According to HSE06, a Bi atom occupying a Te lattice site (Bi_Te) (site 2 of 2) in triclinic Ge6SSe3Te2 in P1 (1-in-8 replacement) has a theoretical gap between filled and empty levels of 0.000 eV.
At the PBEsol+D3(BJ) level, Sn4Si4CGe7 in P1 shows a theoretical gap between filled and empty levels of 0.000 eV.
According to M05-2X, rhombohedral cesium rhenium fluoride (CsReF6) in R-3 has a theoretical gap between filled and empty levels of 6.045 eV and a largest spin moment on one atom of 2.055 μB.
According to PBEsol, a Cu atom occupying a Ni lattice site (Cu_Ni) in tetragonal Sr2NiWO6 (strontium nickel tungstate) in I4/m (1-in-4 replacement) (remark: doubtful: the cell isn't fully relaxed) has a theoretical gap between filled and empty levels of 0.000 eV.
According to B3LYP, Sb substituting for S (next to 3 Ba and 3 Ca) in Ba2CaS3 in P-3m1 (1 in 12) has a theoretical gap between filled and empty levels of 1.156 eV, a net spin moment of the cell of 1 μB and a largest spin moment on one atom of 0.462 μB.
According to optB86b-vdW, Cl substituting for O (next to 3 Cd and 1 Zn) in CdZnO2 in R3m (1 in 16) has a theoretical gap between filled and empty levels of 0.000 eV.
At the DD-RSH-CAM level, a P atom occupying an O lattice site (P_O) (site 2 of 3) in monoclinic CsLi2H3O3 in P21/m (dopant: P, 8.33%) shows a theoretical gap between filled and empty levels of 3.864 eV, a net spin moment of the cell of 1 μB and a largest spin moment on one atom of 0.113 μB.
According to LDA, In substituting for Hg (site 2 of 2) in CdHg4Te5 in I-4m2 (12.5% In) has a theoretical gap between filled and empty levels of 0.000 eV.
According to LDA+SOC, W2STe3 in P-3m1 has a theoretical gap between filled and empty levels of 0.000 eV.
At the PBEsol level, a P atom occupying a Si lattice site (P_Si) in monoclinic Ge11Si in Pm (1-in-4 replacement) shows a theoretical gap between filled and empty levels of 0.000 eV.
According to r2SCAN, P substituting for N (site 1 of 7) in Ta2Nb3V2N7 in P3m1 (4.76% P) has a theoretical gap between filled and empty levels of 0.000 eV.
According to LDA, an I atom occupying a Te lattice site (I_Te) (site 1 of 2) in trigonal ordered ZnS0.5Se0.25Te0.25 in P3m1 (1-in-8 replacement) has a theoretical gap between filled and empty levels of 0.000 eV.